{"formula": "surface-chlorinated monoclinic HfO2(-111) (Cl coverage: 9.2 atoms/nm²)", "case": "reaction Hf(OH)* + 3 Cl* → Hf vacancy + HfCl3(OH)(g) at a top Hf atom (originally bonded to 4 O and 3 Cl), 1.31 nm² slab cell", "xc": "RPBE//r2SCAN+rVV10", "remark": "not checked against measurements; a state may be metastable; includes the strain of a crowded layer; may include a rearrangement of the surface", "desorption energy of the volatile etch product [eV]": -0.96}
{"formula": "O-precovered Ru(0001) (0.25 ML, hcp sites, 2×2)", "case": "C atom (in C8H20N2Si; bonded to N and 3 C; C-N 1.47 Å, C-C 1.53 Å) of reacted SiH2(NHtBu)2 (split into C8H20N2Si (on O and Ru) and 2 × H (on Ru)), surface concentration Γ = 0.57 nm⁻²", "xc": "r2SCAN+rVV10", "remark": "other products may be lower", "z − z(top heavy atom of the adsorbate-free surface) [Å]": 3.2}
{"formula": "a Si dangling bond (backed by three Si) near the interface of Al2O3 on Si(001)", "case": "0.5 Å into the Si from interface 2, the lower (001) face of Si against Al2O3, total charge 0, reaction: among the atoms of Si-Cl + H2O, a step that breaks Si-Cl, Al-O and O-H and forms Si-O, Al-Cl and O-H", "xc": "r2SCAN+rVV10", "remark": "one path at one site in one model; the products have a lower arrangement; not checked against measurements", "product-state energy referenced to the isolated neutral passivated defect and gaseous H2O [eV]": -0.65}
{"formula": "wet-etch step in which aqueous NH2O⁻ breaks the Ge-Si bond of the SiGe cluster model Ge(SiH3)2(OH)-SiH3", "case": "3 additional explicit water molecules, 1 M etchant, associative mechanism", "xc": "r2SCAN-D4/SMD//B3LYP-D4", "remark": "this method missed its lab check; ωB97M-V's barriers for Ge and SiGe are far above those from measured etch rates", "activation free energy at 25 °C (largest rise from the reactants or any earlier minimum) [kJ mol⁻¹]": 96.1, "decadic logarithm of the Eyring–Polanyi rate per bond in s⁻¹ at 25 °C with etchant at 1 mol dm⁻³": -4.0}